With BEEF-vdW on rev-vdW-DF2 geometries, we obtain for an ordered monolayer of the sulfonic acid C12H26O3S (R-SO3H → RSO3* + ½ H2, R = dodecyl) on bare Al(111) (4.84 molecules per nm², 1 per cell) (remark: this kind of calculation missed its lab check; such changes were mostly too negative; a thicker slab binds a little more weakly) a ΔΦ of -1.90 eV.
Calculations on an ordered monolayer of the carboxylic acid C3H6O2 (R-COOH → RCOO* + ½ H2, R = ethyl) on bare Ta(110) (3.72 molecules per nm², 2 per cell) with optB88-vdW on rev-vdW-DF2 geometries (remark: this kind of calculation missed its lab check; such changes were mostly too negative; noisy by about 0.05 eV; a carboxylate has bent over, and binds through its carbon too) yield a ΔΦ of -1.32 eV.
Calculations on an ordered monolayer of the thiol C11H25NS (R-SH → RS* + H*, R = 11-aminoundecyl, H* on a surface anion) on adsorbate-free GaN(10$\bar{1}$0) (packing density 2.43 molecules/nm², 2 per supercell) with optB88-vdW on rev-vdW-DF2 geometries (remark: this kind of calculation missed its lab check; such changes were mostly too negative) yield a change in work function after coating, taken as the vacuum-level step with band bending neglected of -0.67 eV.
Calculations on an ordered monolayer of the carboxylic acid C5H10O2 (R-COOH → RCOO* + H*, R = butyl, H* on a surface anion) on adsorbate-free AlN(10$\bar{1}$0) (packing density 4.32 molecules/nm², 2 per supercell) with r²SCAN+rVV10 on rev-vdW-DF2 geometries (remark: this kind of calculation missed its lab check; such changes were mostly too negative) yield a change in work function after coating, taken as the vacuum-level step with band bending neglected of -0.80 eV.
Calculations on an ordered monolayer of the amine C18H39N (R-NH2 → RNH2*, R = octadecyl) on bare wurtzite ZnO(10-10) (3.98 molecules per nm², 2 per cell) with optB88-vdW on rev-vdW-DF2 geometries (remark: this kind of calculation missed its lab check; such changes were mostly too negative) yield a change in work function after coating, taken as the vacuum-level step with band bending neglected of -2.46 eV.
With optB88-vdW on rev-vdW-DF2 geometries, we obtain for an ordered monolayer of the alkyne C12H5F17 (R-C≡CH → RCC* + ½ H2, R = 1H,1H,2H,2H-perfluorodecyl) on adsorbate-free TiN(100) (packing density 2.8 molecules/nm², 1 per supercell) (remark: this kind of calculation missed its lab check; such changes were mostly too negative; noisy by about 0.05 eV) a ΔΦ of 1.55 eV.
With optB88-vdW on rev-vdW-DF2 geometries, we obtain for an ordered monolayer of the thiol C8H18S (R-SH → RS* + ½ H2, R = octyl) on adsorbate-free RuAl(110) (packing density 3.99 molecules/nm², 1 per supercell) (remark: this kind of calculation missed its lab check; r2SCAN+rVV10's magnetism here may be an artefact; such changes were mostly too negative; noisy by about 0.05 eV) a ΔΦ of -1.20 eV.
With r²SCAN+rVV10 on rev-vdW-DF2 geometries, we obtain for an ordered monolayer of the alkyne C12H5F17 (R-C≡CH → RCC* + ½ H2, R = 1H,1H,2H,2H-perfluorodecyl) on pristine (111) facet of Pt (packing density 2.5 molecules/nm², 1 per supercell) (remark: this kind of calculation missed its lab check; such changes were mostly too negative) a ΔΦ of -0.68 eV.
Calculations on an ordered monolayer of the thiol C11H22S (R-SH → RS* + H*, R = undec-10-enyl, H* on a surface anion) on pristine ($\bar{1}$11) facet of monoclinic-phase ZrO$_2$ (packing density 2.25 molecules/nm², 1 per supercell) with r²SCAN+rVV10 on rev-vdW-DF2 geometries (remark: this kind of calculation missed its lab check; such changes were mostly too negative) yield a change in work function after coating, taken as the vacuum-level step with band bending neglected of -0.63 eV.